* amorphous-phase InGaZnO$_4$, O atom (neighbours Ga at 1.85 Å (which has 4 O), Zn at 1.97 Å (5 O), In at 2.12 Å (5 O)), quenched, defect-free, sample ID 3: r²SCAN (remark: not checked against measurements; a learned potential made the glass) O 1s BE shift (initial state only) vs. mean O BE of the defect-free film 0.03 eV
* alpha-quartz SiO2 [P3221], Al on Si's site next to interstitial Cu, charge +1, spin 1/2, about C1 symmetry, nucleus: O with 1 Si at 1.64 Å, 1 Al at 1.81 Å and 1 Cu at 1.99 Å, 1.99 Å from the atom with the most spin: r2SCAN on HSE06 geometries ¹⁷O nuclear quadrupole coupling e²Qq/h 4.70 MHz, atomic spin population (Voronoi partitioning) 0.098 electrons